First-principles data

Calculations on Hf4Ni7Ga4 in P-43m with GGA-PBE yield a density of 10.56 g/cm³, an energy above competing phases of 42 meV/atom, a cohesive energy of 5.16 eV/atom and a states at Fermi level of 0.64 per eV per atom.
With r²SCAN, we obtain for tetragonal LaNi2Si2N in I4/mmm, no. 139 a density of 6.28 g/cm³, a cohesive energy of 5.53 eV/atom and a states at Fermi level of 0.49 per eV per atom.
As measured, AgVO3 (orthorhombic) has a density of 5200 kg/m³. Calculations on AgVO3 in R-3 with r²SCAN yield a density of 5.79 g/cm³, an energy above competing phases of 24 meV/atom and a cohesive energy of 5.04 eV/atom.
With GGA-PBE, we obtain for monoclinic Zn2(NH3)H(BH4)2(NH2) in Cm, no. 8 a density of 1.56 g/cm³, an energy above competing phases of 94 meV/atom and a cohesive energy of 3.01 eV/atom.
With r2SCAN+D4, we obtain for triclinic B4H4S6 in P1, no. 1 a density of 1.52 g/cm³.
With r²SCAN, we obtain for orthorhombic FeCrO4 in Cmcm, no. 63 a density of 4.05 g/cm³ and a cohesive energy of 5.02 eV/atom.
With r²SCAN, we obtain for monoclinic NaB3CN2 in Pm, no. 6 (no spin) a density of 2.03 g/cm³ and a cohesive energy of 6.13 eV/atom.
With GGA-PBE, we obtain for Li2ZrPt in F-43m a density of 7.61 g/cm³, an energy above competing phases of 89 meV/atom, a cohesive energy of 4.20 eV/atom and a states at Fermi level of 0.85 per eV per atom.
With r²SCAN, we obtain for La2GdNi6 in I41/amd a density of 9.13 g/cm³, an energy above competing phases of 22 meV/atom, a cohesive energy of 4.70 eV/atom and a states at Fermi level of 0.46 per eV per atom.
With r2SCAN+rVV10, we obtain for tetragonal ordered Na2.5Li0.5Bi in P-4m2, no. 115 a density of 4.38 g/cm³, an energy above competing phases of 21 meV/atom and a cohesive energy of 2.05 eV/atom.
Calculations on rhombohedral CuHf2PS6 in R3, no. 146 with r2SCAN+rVV10 yield a density of 5.16 g/cm³ and a cohesive energy of 5.05 eV/atom.
Calculations on tetragonal Sr2NiO2Cl2 in I4/mmm, no. 139 with r²SCAN yield a density of 4.53 g/cm³, an energy above competing phases of 12 meV/atom and a cohesive energy of 4.79 eV/atom.
Calculations on hexagonal antiperovskite Cs3AuO with GGA-PBE yield a density of 4.97 g/cm³ and a cohesive energy of 2.42 eV/atom.
Experimentally, SrHfO3 (Pnma) has a density of 7.6 g/cm³ (orthorhombic perovskite). With r2SCAN+rVV10, we obtain for SrHfO3 in Pnma a density of 7.71 g/cm³, an energy above competing phases of -51 meV/atom and a cohesive energy of 7.15 eV/atom.
With r²SCAN, we obtain for tetragonal URu2Pt in P4/mmm, no. 123 a density of 16.41 g/cm³, an energy above competing phases of -33 meV/atom, a cohesive energy of 6.49 eV/atom and a states at Fermi level of 0.65 per eV per atom.
With r²SCAN, we obtain for rhombohedral KNbO2 in R-3m, no. 166 a density of 5.36 g/cm³, an energy above competing phases of 35 meV/atom and a cohesive energy of 5.55 eV/atom.